* monoclinic HfO2(-111) bearing 2.3 terminal and 2.3 bridging OH groups per nm², after uptake of 3.1 HCl per nm², simulation cell with a 1.31 nm² cross-section parallel to the surface: r2SCAN+rVV10 (remark: a rebuilt layer, which a real surface needn't reach; from a provisional projection) ⟨ICOHP⟩ of intact Hf–O back bonds, before modification, surface Hf sites taking up 1 added Cl -4.83 eV, back-bond strength as mean ICOHP after modification, intact Hf–O bonds of surface Hf bonded to 1 added Cl -4.58 eV
* initially bare amorphous InGaZnO4, after adsorbing 6.0 HCl per nm², 1.16 nm² cell: r2SCAN+rVV10 (remark: a rebuilt layer, which a real surface needn't reach; from a provisional projection; one patch of a glass that a learned potential made) average ICOHP per intact Zn–O backbond prior to modification, for raised surface Zn coordinated to 3 added Cl -1.99 eV, avg. intact Zn-O back-bond ICOHP (after modification, lifted surface Zn bonded to 3 added Cl) -1.56 eV
* rearranged OH-terminated amorphous Al2O3 with 5.4 OH/nm² replaced by Br, simulation cell with a 1.11 nm² cross-section parallel to the surface: r2SCAN+rVV10 (remark: a rebuilt layer, which a real surface needn't reach; from a provisional projection; one patch of a glass that a learned potential made) ⟨ICOHP⟩ of intact Al–O back bonds, before modification, surface Al sites taking up 1 added Br -5.41 eV, back-bond strength as mean ICOHP after modification, intact Al–O bonds of surface Al bonded to 1 added Br -5.31 eV
* rearranged form of α-cristobalite SiO2(101) with NH2, after replacing 2.5 NH2 per nm² by Cl, simulation cell with a 1.63 nm² cross-section parallel to the surface: r2SCAN+rVV10 (remark: from a provisional projection; the surface is metastable, as it has a lower form) ⟨ICOHP⟩ of intact Si–O back bonds, before modification, surface Si sites taking up 1 added Cl -8.90 eV, back-bond strength as mean ICOHP after modification, intact Si–O bonds of surface Si bonded to 1 added Cl -8.94 eV
* hydroxylated β-Ga2O3(010), with 5.8 terminal OH and 5.8 bridging OH per nm², after adsorbing 5.8 HCl per nm², 1.37 nm² cell: r2SCAN+rVV10 (remark: a rebuilt layer, which a real surface needn't reach; from a provisional projection) ⟨ICOHP⟩ of intact Ga–O back bonds, before modification, surface Ga sites taking up 1 added Cl -4.82 eV, back-bond strength as mean ICOHP after modification, intact Ga–O bonds of surface Ga bonded to 1 added Cl -4.55 eV